Computed values

Crystal  Space group  System  Theory  Remark  Result  measured
KBaSb  F-43m  -  DFT-r2SCAN  -  formation energy -0.98 eV/atom  -
triclinic YCoTiI7  P-1, #2  -  r²SCAN+U+rVV10  -  calculated band gap 1.30 eV  -
cubic Ga5Ge3  P-43m, #215  -  DFT-r2SCAN  -  formation energy 0.18 eV/atom  -
V8Mn12C5  Pmmm  -  DFT-r2SCAN  -  bulk modulus 123 GPa  -
Sr2SbI  R-3m  -  DFT-r2SCAN  -  formation energy -1.58 eV/atom  -
PbTiO3  Pcca  -  DFT-r2SCAN  -  magnetic moment 0.00 μB/atom  -
rhombohedral Al3SbTe3  R3m, #160  -  DFT-r2SCAN  -  magnetic moment 0.00 μB/atom  -
MoFe2Ru3  R-3m  (10-11) surface  DFT-r2SCAN  -  work function 4.57 eV  -
trigonal Sc6Ge  P-31m, #162  -  DFT-r2SCAN  -  volume 24.7 Å³/atom  -
triclinic MoSbS4  P1, #1  -  r²SCAN+rVV10  -  volume 23.0 Å³/atom  -
rhombohedral B3AsO6  R3, #146  -  DFT-r2SCAN  -  volume 11.7 Å³/atom  -
Y3MnFe2C6  Amm2  -  DFT-r2SCAN  -  calculated band gap 0.00 eV  -
SrRuO5  P6422  -  DFT-r2SCAN  the magnetic order is undecided  magnetic moment 0.05 μB/atom  -
monoclinic Ni2V2O7  P21/c, #14  -  r²SCAN+U  -  spin polarisation of a current along its best direction 0.00 %; largest altermagnetic splitting 0.00 eV; mean altermagnetic splitting 0.000 eV; lead of the best altermagnetic order over the best other -0.8 meV per magnetic atom  -
orthorhombic SrPtSe2  Cmcm, #63  -  DFT-r2SCAN  -  calculated band gap 0.23 eV  -
tetragonal Mn2CoPt  P4/mmm, #123  -  DFT-r2SCAN  -  density 11.21 g/cm³; energy above competing phases 70 meV/atom; cohesive energy 4.62 eV/atom; states at Fermi level 0.47 per eV per atom  -
rhombohedral Al4Si4C7  R-3m, #166  -  DFT-r2SCAN  -  density 3.10 g/cm³; energy above competing phases 75 meV/atom; cohesive energy 5.94 eV/atom  -
rhombohedral Ca2Mn3F10  R-3m, #166  -  r²SCAN+U  -  magnetic moment 0.00 μB/atom  -
NiTiMoO6  Cm  -  r²SCAN+U  -  magnetic moment 0.00 μB/atom  -
Ti2Ga2N  P-3m1  -  DFT-r2SCAN  -  density 5.93 g/cm³; energy above competing phases 46 meV/atom; cohesive energy 5.01 eV/atom; states at Fermi level 0.34 per eV per atom  -
rhombohedral Bi2Sb2Po2Te  R-3m, #166  -  DFT-r2SCAN  -  formation energy -0.14 eV/atom  -
trigonal Ge3N4  P-3m1, #164  (0001) surface  DFT-r2SCAN  -  ionization potential 7.03 eV  -
orthorhombic CoP  Pnma, #62  -  DFT-r2SCAN  -  formation energy -0.51 eV/atom  formation enthalpy -30 kcal/mol (orthorhombic, 298 K)
Mo3BN5  Cm  -  DFT-r2SCAN  -  magnetic moment 0.03 μB/atom  -